Calculated properties

| Formula | System | Method | Remark | Result |
|---|---|---|---|---|
| copper impurity at the (20-21)[1-210] symmetric tilt boundary in hexagonal close-packed ruthenium | 1 solute atom per 0.72 nm² | r²SCAN | not checked against measurements; the host has moments that may be an artifact | solute energy at the most stable free-surface site on either side of the fracture, relative to substitutional solution in bulk Ru (negative = segregates) -1.21 eV |
| S at the Ru(0001)/TiN(111) coincidence interface with Ti-terminated TiN | 1.01 nm² of interface per solute atom, surface cell ratio 16:13, relative rotation 13.9°, residual TiN strain 0.3% / 0.3% | r²SCAN | not checked against measurements; an idealized interface, with no sites tried inside the TiN; the conductor would break within itself first | ΔE<sub>seg</sub>^s, bulk Ru substitutional site → TiN fracture surface (negative if segregation is favored) -5.72 eV |